First-principles data

Formula & Symmetry & System & Functional & Remark & Result \\
\hline
Al on the Si site at the (101) twin boundary in C54 TiSi$_2$ & - & most stable site, 1 solute per 0.80 nm² of boundary area, axes chosen so a is shortest and c longest & DFT-r2SCAN & - & nearest Si neighbor distance of the Al solute 2.57 Å; nearest Ti neighbor distance of the Al solute 2.62 Å; q$_{Bader}$ of the Al solute 1.09 e; V$_{Vor}$(Al solute) 14.0 Å3 \\
AlAs & - & Be-vacancy pair ($\mathrm{Be_{Al}}$–$\mathrm{V_{As}}$), charge 0, atom: Be with 3 As at 2.21 to 2.22 Å, part of the defect & r2SCAN ΔSCF & such values missed their lab check, which had only other elements; one k-point can split like atoms by about 0.3 eV; functionals differ on Be's initial-state shifts; less sure, as charge may have moved towards the hole & final-state component of the Be 1s CLS (vs. Be_Al with q = -1) 0.20 eV \\
the reaction Rh(CH2CHCHCH2)(Cp)* + O* → Rh(cyclo[CCHCHCHCH])(CH2CHCHCH2)* + OH* on Rh(211) precovered with 7.9 O per nm² & - & 1.78 nm² cell & harmonic transition-state theory on rev-vdW-DF2 & this method missed its lab check on clean surfaces' barriers; the layer rearranges into a higher form than its reference, and a lower one may exist; the barrier may be too high, as the path starts above the reactants' lowest state; the surface itself rearranges; may be too fast, as any rise to the separated fragments isn't counted & log10 of the forward rate constant in s⁻¹ at 200 °C, per site at unit coverages -6.0; log10 of the forward rate constant in s⁻¹ at 300 °C, per site at unit coverages -2.6; log10 of the forward rate constant in s⁻¹ at 400 °C, per site at unit coverages -0.3 \\
bare NiAl(110) & - & ordered monolayer of the phosphonic acid C11H26NO3P (R-PO(OH)2 → RPO3H* + ½ H2, R = 11-aminoundecyl), 3.46 molecules per nm², 2 per cell & rev-vdW-DF2 & this kind of calculation missed its lab check; such changes were mostly too negative & work function change upon coating -1.86 eV \\
amorphous InZnO_x (In/Zn = 1/5) & - & O atom (bonded to 4 Zn; 3.41 Å from the defect) at an O vacancy (charge +2; the missing O was bonded to 4 Zn; nearest metals Zn at 1.7 Å, Zn at 2.4 Å, Zn at 2.7 Å, Zn at 2.9 Å and In at 3.1 Å) & HSE06 on r2SCAN geometries & such values missed their lab check; a learned potential made the glass; includes a lasting rearrangement of the glass & nuclear quadrupole coupling constant C_Q of ¹⁷O 2.96 MHz \\
AlN & - & Ca-Si pair ($\mathrm{Ca_{Al}}$–$\mathrm{Si_{Al}}$), defect charge +1, electron spin 1/2, point symmetry ~C1 & r2SCAN on HSE06 geometries & - & N↑ − N↓ summed over all Al atoms -0.01 electrons; N↑ − N↓ summed over all Ca atoms 0.05 electrons; N↑ − N↓ summed over all N atoms 0.96 electrons; N↑ − N↓ summed over all Si atoms 0.00 electrons \\
rutile O$_2$Sn & P4$_2$/mnm, No. 136 & Sb-Zn pair ($\mathrm{Sb_{Sn}}$–$\mathrm{Zn_{Sn}}$), charge 0, spin 1/2, about Cs symmetry, nucleus: Sn with 6 O at 2.01 to 2.08 Å, 4.69 Å from the atom with the most spin & r2SCAN on HSE06 geometries & - & atomic spin population (Voronoi partitioning) -0.001 electrons \\
ZnO in the NaCl (B1) structure containing 25% sodium and 25% aluminum on the metal sites & - & unstressed, disorder represented by a single Zn$_{24}$Na$_{12}$Al$_{12}$O$_{48}$ quasirandom cell & HSE06 on r2SCAN+rVV10 geometries & this method missed its lab check & theoretical band-gap energy (counting any defect levels) 3.82 eV \\